According to SOGGA, triclinic Cu2CdGeSe2S2 [P1] has a mixing enthalpy with respect to I-4 Cu2CdGeSe4 and I-4 Cu2CdGeS4 of 2.610 meV/atom.